Calculated properties

- the gas-phase dissociative electron attachment e⁻ + AlH(NHtBu) → AlH + NHtBu⁻: ωB97M-V//ωB97X-D3(BJ) (remark: not checked against measurements) thermochemical onset at 0 K 1.90 eV
- polar dissociation of an isolated GeH2 molecule to GeH⁺ and H⁻ by electron impact: r2SCAN-D4//ωB97X-D3(BJ) (remark: not checked against measurements) thermochemical onset at 0 K 10.16 eV
- the gas-phase dissociative ionization e⁻ + Al(vinyl)Cl → AlCl⁺ + C2H3 + 2 e⁻: B2GP-PLYP-D3(BJ)//ωB97X-D3(BJ) (remark: not checked against measurements) thermochemical onset at 0 K 10.97 eV
- InF⁻ + OH channel of dissociative attachment to InF(OH) in the gas phase: CCSD(T)//ωB97X-D3(BJ) (remark: not checked against measurements) thermochemical onset at 0 K 1.26 eV